r²SCAN+rVV10 gives Na2SrNpBr8 (sodium strontium neptunium bromide) [P2/m, #10] an effective mass m_n* for electrons 15° away from [101] of 14 m₀ and a m_e*[010] of 20 m₀.
r2SCAN predicts that LaPdGaAl2 intermetallic [Imm2, #44] has an Im ε_inter at ħω = 0.5 eV of 50, an Im ε_inter at ħω = 0.75 eV of 43, an Im ε_inter at ħω = 1 eV of 34, an Im ε_inter at ħω = 1.25 eV of 27, an Im ε_inter at ħω = 1.5 eV of 29 and an Im ε_inter at ħω = 2 eV of 17.